Simulation summary

At the DFT (r2SCAN) level, ScPd5Zn2 intermetallic (I4/mmm) shows a states at the Fermi level of 0.37 per eV per atom.